DFT results

PET-OMAD-S (machine-learned potential) predicts that Pt₇Ag₅ [P2/m] has a V/N of 15.5 Å3/atom. HSE gives a neutral Zr antisite on the Hf site in YHf₂Zr₃N₆ [P-1] (36-atom host supercell) a density of states within about 0.4 eV of the Fermi energy of 0.258 states/eV per atom. GGA-PBEsol predicts that a Zn-for-Ir substitution in A15 Cr₃Ir (1 out of 8) has a density of states within about 0.4 eV of the Fermi energy of 1.260 states/eV per atom. rVV10 gives a Sb-for-Si substitution in SiSSe [Cmmm] (1 out of 8) (remark: doubtful) a total magnetic moment per cell of 0.097 μ_B and a maximum local spin moment of 0.016 μ_B. HSE12 gives MgAg₃Zn₃(0001) [P6₃/m] (9.0 Å slab) a density of states within about 0.2 eV of the Fermi energy of 0.346 states/eV per atom. HSEsol+SOC predicts that the (11-20) surface of PdAuIn [R-3m] (4.4 Å film) has a calculated band gap Eg of 0.00 eV. LDA predicts that SrMg₅Se₆ [C2/m] (remark: doubtful: it includes the strain energy of another functional's geometry) has an E_form of -1.39 eV/atom. r²SCAN gives a Mg-for-Sc substitution in ScTi₂InC [P2/m] (1 out of 6) a density of states within about 0.4 eV of the Fermi energy of 0.628 states/eV per atom. HSE predicts that NpCu₂Ge₂(100) [I4/mmm] (4.0 Å slab) (remark: doubtful: it includes the strain energy of another functional's geometry) has a specific surface energy of 1.20 J m⁻². LDA gives neutral H in an interstitial position in ordered ScAs₀.₂₅Sb₀.₇₅ [Cmmm] (32-atom supercell, referenced to the pure elements) (remark: doubtful: it includes the strain energy of another functional's geometry) an energy of formation of 0.47 eV. v2-sregTM predicts that a neutral Au vacancy defect (5-fold site) in La₃Au₈In₃ [P-1] (28-atom host supercell) has a density of states within about 0.4 eV of the Fermi energy of 0.555 states/eV per atom. r²SCAN gives a Cl-for-S substitution in Cu₂HgSnS₂Se₂ [C2] (1 out of 8) a cell parameter a of 12.77 Å, a b of 5.712 Å, a unit-cell parameter c of 5.739 Å, a ⟨d⟩ from the doped site to its 4 NNs of 2.683 Å and a change in cell volume per atom of 1.376 %. HSE predicts that TiMo₂Si₂Ge₄ [C2] has a V/N of 14.5 Å3/atom. GGA-PBEsol predicts that a Sn-for-Sb substitution (site 4 of 4) in Ga₅AlAs₂Sb₄ [Pmm2] (1 out of 8) (remark: doubtful) has a substitution energy of 0.67 eV. r²SCAN predicts that a neutral Al antisite on the Sc site in ScCoAl₅ [P4/mmm] (28-atom supercell, referenced to the pure elements) has an energy of formation of 3.09 eV. r²SCAN predicts that Zr₆RhSn [Pm-3] has a density of states within about 0.4 eV of the Fermi energy of 1.086 states/eV per atom. GGA-PBEsol gives Zr₃Pt₃ZnAl₂ [Amm2] a bulk modulus B0 of 165 GPa. rev-vdW-DF2 gives Ca2CuGe2 [C2/m] a density of states within about 0.4 eV of the Fermi energy of 0.348 states/eV per atom. r²SCAN gives a S-for-Cl substitution in Fr₂SiCl₆ [Fm-3m] (1 out of 24) a total magnetic moment per cell of 1 μ_B and a maximum local spin moment of 0.533 μ_B. PBEsol+DMFT gives CoFe [P-3m1] a long-time d-shell moment in the paramagnet (maximum over sites) of 2.314 μ_B and a highest instantaneous on-site magnetic moment of the d electrons of 2.630 μ_B. r²SCAN predicts that Pd₂Au₆Al(100) [C2/m] (21.1 Å slab) has a work function Φ of 4.93 eV. HSE gives RuCuO₄(010) [P2₁/c] (8.7 Å slab) a calculated band gap Eg of 0.00 eV. HISS gives a neutral Cd-on-Zn antisite (site 1 of 2) in CdHgZnS3 [Pmm2] (24-atom cell) a calculated widest band gap in the vicinity of the Fermi level of 2.102 eV and a calculated HOMO-LUMO energy gap ΔEHL of 2.102 eV. SevenNet-0 (machine-learned potential) gives N substituting for O in antiperovskite Rb3AuO [Pm-3m] (1 in 7) (remark: doubtful) a substitution energy of 4.74 eV.